Simulation summary

transition-state theory on optB88-vdW//r2SCAN+rVV10 gives the reaction Hf(NMe2)4 → C8H23HfN4* + H* (by C-H scission, on the surface's metal atoms; Hf(NMe2)4 = tetrakis(dimethylamido)hafnium) at a full inhibitor layer of aniline (bound by aniline → C6H6N* + ½ H2; 4.0 per nm²) on Ru(0001), with a quarter layer of O in hcp hollows (2×2) (1.76 nm² cell, gas at 10 Pa) (remark: not checked against measurements; a product has no bond to the surface, and might desorb; with estimated vibrations) a log10 of the rate constant of the reverse reaction in s⁻¹ at 250 °C of 8.1.
transition-state theory on HSE06-D3(BJ)//r2SCAN+rVV10 predicts that bis(ethylcyclopentadienyl)ruthenium adsorbed on a full inhibitor layer of (dimethylamino)trimethylsilane (bound by SiMe3(NMe2) → SiC3H9* + C2H6N*; 0.8 per nm²) on clean a-HfO2 surface (lateral cell area: 1.19 nm²) (remark: not checked against measurements; one patch of a glass that a learned potential made; with estimated vibrations) has an E_a(molecular desorption, 250 °C) in the Arrhenius rate law of 1.23 eV, a base-10 logarithm of the rate constant for desorption of the intact molecule in s⁻¹ at 150 °C of 3.5, a base-10 logarithm of the rate constant for desorption of the intact molecule in s⁻¹ at 250 °C of 6.4 and a base-10 logarithm of the rate constant for desorption of the intact molecule in s⁻¹ at 350 °C of 8.3.
optB88-vdW//r2SCAN+rVV10 predicts that butanethiol adsorbed on clean (110) surface of NiAl (lateral cell area: 0.92 nm²) (remark: not checked against measurements) has a molecular adsorption energy, E(surface + molecule) − E(surface) − E(molecule) of -0.86 eV.
r2SCAN+rVV10 gives the reaction SiH(NMe2)3 → Si(NMe2)3* + H* (SiH(NMe2)3 = tris(dimethylamino)silane) at a full inhibitor layer of aniline (bound by aniline → C6H6N* + ½ H2; 2.7 per nm²) on bare W(110) (1.48 nm² cell) a Si–H distance of the forming or breaking bond in the activated complex of 2.34 Å and a H–W distance of the forming or breaking bond in the activated complex of 2.04 Å.
transition-state theory on optB88-vdW//r2SCAN+rVV10 predicts that the reaction C4H12NOSi* + H* → C4H13NOSi at a full inhibitor layer of bis(dimethylamino)dimethylsilane (bound by SiMe2(NMe2)2 + H* → SiC4H12N* + C2H7N; 2.8 per nm²) on wurtzite CoO(0001) with 5.7 bridging OH per nm² (a model of native cobalt oxide) (lateral cell area: 1.40 nm²) (remark: r2SCAN+rVV10 missed its lab check on layers' densities and losses; the saddle may be that of another motion; this method nearly closes the oxide's gap) has a log10 of the net rate per site in s⁻¹ at 150 °C, ignoring competing reactions of -4.9, a log10 of the net rate per site in s⁻¹ at 250 °C, ignoring competing reactions of -0.1, a log10 of the net rate per site in s⁻¹ at 350 °C, ignoring competing reactions of 2.8 and a log10 of the net rate per site in s⁻¹ at 450 °C, ignoring competing reactions of 4.5.
optB88-vdW//r2SCAN+rVV10 predicts that (cyclopentadienyl)indium adsorbed on a full inhibitor layer of butanethiol (bound by BuSH → C4H9S* + ½ H2; 5.6 per nm²) on clean (100) surface of TiN (lateral cell area: 1.78 nm²) (remark: not checked against measurements; the reference layer relaxed to a lower form) has a molecular adsorption energy, E(surface + molecule) − E(surface) − E(molecule) of -0.35 eV.
ωB97M-V//r2SCAN+rVV10 gives the reaction O-H* + Ru(tmm)(CO)3 → O-Ru(CO)3(tmm·H)* (Ru(tmm)(CO)3 = tricarbonyl(trimethylenemethane)ruthenium) at a full inhibitor layer of benzoic acid (bound by PhCOOH + OH* → C7H5O2* + H2O; 3.4 per nm²), less one molecule per cell, on OH-terminated amorphous SiO2 (4.1 OH nm⁻²) (lateral cell area: 1.45 nm²) (remark: not checked against measurements; one patch of a glass that a learned potential made; the slab has a lower form) a TS energy relative to separated reactants of 1.01 eV, a ΔE‡ (from the adsorbed state) of 1.90 eV, a shift of the transition-state energy by the inhibitor, inhibited less uninhibited surface, each at its best site of 0.88 eV and an energy of the adsorbed products relative to the separated reactants of 0.24 eV.
transition-state theory on optB88-vdW//r2SCAN+rVV10 predicts that the reaction Ta(NMe2)5 → Ta(NMe2)4* + NMe2* (Ta(NMe2)5 = pentakis(dimethylamido)tantalum) at a full inhibitor layer of aniline (bound by aniline → C6H6N* + ½ H2; 5.4 per nm²) on bare (111) face of copper (1.48 nm² supercell, gas pressure 10 Pa) (remark: not checked against measurements; a higher saddle may lie on the way; a surface atom is drawn up, over an unknown barrier; an unconfirmed saddle; with estimated vibrations) has an Arrhenius activation energy at 250 °C, relative to the adsorbed state of 2.32 eV, a log10 of the rate constant from the adsorbed state in s⁻¹ at 250 °C of -8.2 and a log10 of forward reaction events per site per second at 250 °C, disregarding the reverse reaction of -16.6.
transition-state theory on HSE06-D3(BJ)//r2SCAN+rVV10 gives the reaction N-H* + Hf(NMe2)4 → N-Hf(NMe2)3* + HNMe2 (Hf(NMe2)4 = tetrakis(dimethylamido)hafnium) at a full inhibitor layer of benzoic acid (bound by PhCOOH + NH2* → C7H5O2* + NH3; 4.3 per nm²), less one molecule per cell, on amorphous Si3N4 with 4.3 NH2 and 4.3 NH per nm² (1.16 nm² cell, gas at 10 Pa) (remark: not checked against measurements; a higher saddle may lie on the way; its edge-sharing tetrahedra may be unusually reactive; one patch of a glass that a learned potential made; the slab has a lower form; with estimated vibrations) a log10 of the net rate per site in s⁻¹ at 150 °C, ignoring competing reactions of -45.2, a log10 of the net rate per site in s⁻¹ at 250 °C, ignoring competing reactions of -37.9 and a log10 of the net rate per site in s⁻¹ at 350 °C, ignoring competing reactions of -32.9.
transition-state theory on r2SCAN+rVV10 predicts that bis(cyclopentadienyl)ruthenium adsorbed on Si(100)-(2×1):Cl with one Cl per dimer atom (lateral cell area: 1.18 nm²) (remark: not checked against measurements) has an E_a(molecular desorption, 250 °C) in the Arrhenius rate law of 0.46 eV, a log₁₀ of the Arrhenius prefactor for desorption of the intact molecule, in s⁻¹, at 250 °C of 16.4, a base-10 logarithm of the rate constant for desorption of the intact molecule in s⁻¹ at 150 °C of 10.9, a base-10 logarithm of the rate constant for desorption of the intact molecule in s⁻¹ at 250 °C of 12.0 and a base-10 logarithm of the rate constant for desorption of the intact molecule in s⁻¹ at 350 °C of 12.7.
HSE06-D3(BJ)//r2SCAN+rVV10 gives the reaction [C6H5N]H* + MoO2(acac)2 → [C6H5N]MoO2(acac)* + Hacac (MoO2(acac)2 = bis(acetylacetonato)dioxomolybdenum) at a full inhibitor layer of aniline (bound by aniline + OH* → C6H6N* + H2O; 4.5 per nm²) on OH-terminated amorphous Al2O3 (7.2 OH nm⁻²) (lateral cell area: 1.11 nm²) (remark: not checked against measurements; from a constrained structure, not a true saddle; one patch of a glass that a learned potential made; the slab has a lower form) a TS energy relative to separated reactants of 3.89 eV.
transition-state theory on r2SCAN+rVV10 gives the reaction butanal → butanal* (bound by its C and its O, with one of the surface's OH pulled off it and onto the C) on Cu2O(100) with 5.6 bridging OH per nm² (a model of copper's native oxide) (1.43 nm² cell, gas at 10 Pa) (remark: this method missed its lab check on sticking probabilities) an Arrhenius activation energy at 250 °C, relative to the adsorbed state of 0.77 eV, a log10 of the pre-exponential factor for the reaction from the adsorbed state in s⁻¹ at 250 °C of 11.7, a log10 of the rate constant from the adsorbed state in s⁻¹ at 250 °C of 4.4, a log10 of the rate constant of the reverse reaction in s⁻¹ at 250 °C of 4.5 and a log10 of forward reaction events per site per second at 250 °C, disregarding the reverse reaction of -1.9.
transition-state theory on HSE06-D3(BJ)//r2SCAN+rVV10 gives the reaction Ru(EtCp)2 → C14H17Ru* + H* (by C-H scission; Ru(EtCp)2 = bis(ethylcyclopentadienyl)ruthenium) at a full inhibitor layer of aniline (bound by aniline + OH* → C6H6N* + H2O; 2.7 per nm²), less one molecule per cell, on a-MoO3 surface (4.1 OH nm⁻²) representing the native oxide of molybdenum (1.46 nm² supercell, gas pressure 10 Pa) (remark: not checked against measurements; from a constrained structure, not a true saddle; one patch of a glass that a learned potential made; with estimated vibrations) a log10 of the rate constant from the adsorbed state in s⁻¹ at 250 °C of 0.5.